crystal, space group, case, theory, remark, surface energy [J/m2]
Sc₃Ir₂Sn (110), P4/mmm, d_slab = 8.8 Å, vdW-DF3-opt2, doubtful: it includes the strain energy of another functional's geometry, 1.53
AlSnO₃ (101̄0), P3̄1m, d_slab = 8.6 Å, DFT (r2SCAN), -, 1.20
AlGeO₃ (101̄0), P3̄1m, d_slab = 4.2 Å, DFT (PBEsol), -, 1.40
Rb₂Li₂PbO₄ (010), C2/m, d_slab = 5.1 Å, DFT (PBEsol), -, 1.01
Mn₂NiAl₃ (110), P4/mmm, d_slab = 3.9 Å, hybrid DFT (HSE06), doubtful: it includes the strain energy of another functional's geometry, 1.32
Hf2TiN3, P21/m, "(100) surface, 16.2 Å film", r2SCAN+SOC, doubtful: it includes the strain energy of another functional's geometry, 2.62
Sc5Pt4Zn, P4/mmm, "(101) surface, 13.0 Å film", PET-OMat-S (machine-learned potential), -, 1.57
VTe₄ (100), P4/mcc, d_slab = 19.1 Å, DFT (PBEsol), "doubtful: the cells may differ in a second way, such as a distortion that only some of them made, so their differences needn't come from the stated change", 0.17
YPd₂Sb (101̄0), P6₃/mmc, d_slab = 11.7 Å, HSE03, doubtful: it includes the strain energy of another functional's geometry, 1.33
Rh₃Cu₇ (100), C2/m, d_slab = 12.9 Å, SG4, doubtful: it includes the strain energy of another functional's geometry, 2.44
TiTaMnIr (110), F4̄3m, d_slab = 8.7 Å, DFT (PBEsol), -, 2.39
ScZnIn (101̄0), P6̄2m, d_slab = 19.7 Å, SevenNet-l3i5 (machine-learned potential), -, 0.87
Au₂Bi₃ (0001), P6₃/mmc, d_slab = 20.0 Å, DFT (r2SCAN), -, 0.47
Na₂Li₂NpO₅ (010), Cm, d_slab = 4.5 Å, DFT (PBEsol), -, 0.50
GaAl₃BAs₅ (100), Imm2, d_slab = 7.7 Å, DFT (r2SCAN), doubtful: it includes the strain energy of another functional's geometry, 0.77
AgP3O8, C2/m, "(110) surface, 4.1 Å film", MACE-MPA-0 (machine-learned potential), -, 0.24